C4H20N4O6P2Zn (P21/c) by r2SCAN+rVV10 shifted to the HSE06 gap -> photon energy hν at the 1 per micron onset of direct absorption 6.45 eV, calculated blueshift of the absorption onset from the bandgap 0.66 eV, photon energy hν at the 10 per micron onset of direct absorption 7.55 eV, direct absorption coefficient at 589 nm 0.00 per μm, ideal solar cell efficiency η (thickness L = 0.5 μm, direct absorption) 0.0 %
F$_{6}$Hg$_{3}$O$_{2}$V (C2/m) by r2SCAN+U+rVV10 shifted to the HSE06 gap -> principal refractive index at 589 nm (axis inclined 5° to c) 1.72, refractive index along the b axis at 589 nm 1.90, RI at 589 nm (almost normal to the bc plane) 1.96
Y3Ag3Zn2 (P-62m) by r2SCAN -> resistivity–mean free path product along the worst axis 24.5 ×10⁻¹⁶ Ω m²
CoZnGa4 (Ibam) by r2SCAN -> Ga 4p orbital occupancy per atom 2.2, normalized first moment of the occupied Ga 4p projected density of states about E$_{F}$ -4.09 eV
Br$_{6}$CsCuOs (P312) by r2SCAN+rVV10 -> size of the spin moment per copper atom with spin-orbit interaction included 0.31 Bohr magnetons, size of the spin moment per osmium atom with spin-orbit interaction included 0.85 Bohr magnetons, net spin moment with SOC 1.85 μB per formula unit
Fe$_{2}$Pt$_{3}$Rh (Cmmm) by r2SCAN -> single-crystal elastic constant C44 93.8 GPa, single-crystal elastic constant C55 111 GPa, single-crystal elastic constant C66 141 GPa
In$_{3}$TiZr$_{12}$ (P4/mmm) by r2SCAN (remark: metallic, and in good metals electrons carry most of the heat) -> Pugh ratio (K/G) 2.00, longitudinal wave velocity 4.87 km/s, shear wave velocity 2.67 km/s, v$_{m}$ 2.98 km/s, T$_{D}$ 315 K, glass limit of κ$_{lat}$ 0.72 W/m·K
PdSc (Pnma) by r2SCAN -> ε$_{2}$ at 3 eV excluding the intraband (Drude) term 9.0, ε$_{2}$ at 5 eV excluding the intraband (Drude) term 11
Bi$_{3}$HfLa (Pbcm) by r2SCAN+rVV10 -> average atomic basin volume of lanthanum from Bader analysis 24.6 Å3, average atomic basin volume of hafnium from Bader analysis 17.1 Å3, average atomic basin volume of bismuth from Bader analysis 36.3 Å3
CuPdRhSc (Pmmm) by r2SCAN -> average atomic basin volume of scandium from Bader analysis 9.6 Å3, average atomic basin volume of rhodium from Bader analysis 18.3 Å3, average atomic basin volume of palladium from Bader analysis 17.8 Å3, average atomic basin volume of copper from Bader analysis 12.8 Å3
CLa$_{6}$NSn$_{2}$ (Fm$\bar{3}$m) by r2SCAN -> ω$_{p}$ 3.57 eV, rms band velocity at the Fermi level 4.95 ×10⁵ m/s, ρ$_{0λ}$ product 19.4 ×10⁻¹⁶ Ω m²
CaPa$_{2}$Se$_{6}$ (C2/m) by r2SCAN+rVV10 shifted to the HSE06 gap -> n (λ = 589 nm, E nearly ⊥ ab) 2.68, refractive index at 589 nm for light polarized at 5° to a 3.01, refractive index along the b axis at 589 nm 3.03